Calculated properties

O-site Cl in amorphous Ga-Zn mixed oxide ([Ga]:[Zn] = 1:2); r2SCAN meta-GGA (remark: a learned potential made the glass; not checked against measurements); standard deviation over sites of the reaction energy of filling the O vacancy (from ½Cl2, charge 0 when empty and +1 when filled, Fermi level at the conduction band minimum) 0.15 eV; standard deviation over sites of the reaction energy of filling the O vacancy (from ½Cl2, charge +2 when empty and +1 when filled, Fermi level at the conduction band minimum) 0.36 eV